Zr2N (zirconium nitride) (#136); DFT (PBEsol); density of states within about 0.2 eV of the Fermi level: 0.512 states/eV per atom
Na2LiSn (P63/mmc), (10-10) surface, 4.3 Å film; DFT-LDA; density of states within about 0.2 eV of the Fermi level: 0.669 states/eV per atom
NiFe (P-6m2), (11-20) surface, 6.2 Å film; DFT (PBEsol); density of states within about 0.2 eV of the Fermi level: 1.066 states/eV per atom; spin polarisation near the Fermi level: -67.83 %; largest spin moment on one atom: 2.952 μB
PtGa (P213); DFT (PBE); density of states within about 0.2 eV of the Fermi level: 0.222 states/eV per atom